Computed values

According to HSE03, a neutral oxygen vacancy in K$_2$CrOF$_5$ [C2/c] (periodic cell with 36 atoms) has a theoretical gap between filled and empty levels of 2.084 eV, a net spin moment of the cell of 6 μB and a largest spin moment on one atom of 2.491 μB.
According to hybrid DFT (HSE06), a substitutional hafnium impurity at the lanthanum site in LiLa$_2$FeO$_6$ [R-3] (1 out of 8) (remark: not the ground state) has a theoretical gap between filled and empty levels of 2.070 eV, a net spin moment of the cell of 11 μB and a largest spin moment on one atom of 2.808 μB.
According to hybrid DFT (HSE06), a substitutional zinc impurity at the silver site (site 2 of 4) in AgVO$_3$ [P1] (1 out of 8) has a theoretical gap between filled and empty levels of 1.889 eV, a net spin moment of the cell of 1 μB and a largest spin moment on one atom of 0.957 μB.
According to DFT (r2SCAN), a substitutional germanium impurity at the boron site in In$_3$BN$_4$ [P-43m] (1 out of 8) has a theoretical gap between filled and empty levels of 0.000 eV.
According to r²SCANh, stannite Cu$_2$HgSnSe$_4$ has a theoretical gap between filled and empty levels of 0.165 eV.
According to HSE06+D3(BJ), a neutral tellurium self-interstitial in SnPtS$_2$Te$_2$ [Pm] (periodic cell with 24 atoms) has a theoretical gap between filled and empty levels of 0.000 eV.
At the WC level, a neutral antimony vacancy (site 4 of 4) in In$_4$GaPSb$_4$ [Cm] (periodic cell with 30 atoms) shows a theoretical gap between filled and empty levels of 0.000 eV.
According to BEEF-vdW, MnFe2Al [I4/mmm] has a theoretical gap between filled and empty levels of 0.030 eV.
According to HSE06+D3(BJ), TiBr2 [C2/m] has a theoretical gap between filled and empty levels of 0.678 eV.
According to DFT (r2SCAN), Si substituting for Ga in InGaB2As4 [P1] (1 in 4) has a theoretical gap between filled and empty levels of 0.000 eV.
According to HISS, Ga$_2$Al$_6$B$_8$CN$_{15}$ [P1] (remark: doubtful) has a theoretical gap between filled and empty levels of 2.095 eV.
According to DD-r²SCANH, a substitutional bromine impurity at the tellurium site in Li$_2$PdTeO$_6$ [R3] (1 out of 4) has a theoretical gap between filled and empty levels of 2.427 eV, a net spin moment of the cell of 1 μB and a largest spin moment on one atom of 0.264 μB.
According to DFT-PBEsol, a substitutional copper impurity at the mercury site in HgZnSe$_2$ [I-42d] (1 out of 10) has a theoretical gap between filled and empty levels of 0.000 eV.
At the DD-r²SCANH level, a substitutional silver impurity at the niobium site in fergusonite LuNbO$_4$ [C2/c] (1 out of 4) shows a theoretical gap between filled and empty levels of 2.872 eV.
At the DFT (r2SCAN) level, Rh substituting for Ge in half-Heusler TiPtGe [F-43m] (1 in 8) shows a theoretical gap between filled and empty levels of 0.000 eV and a theoretical widest gap near the Fermi level of 0.206 eV.
According to DFT (r2SCAN), a substitutional mercury impurity at the gallium site (site 4 of 4) in CdGa$_4$Bi$_4$S [Cm] (1 out of 12) has a theoretical gap between filled and empty levels of 0.000 eV.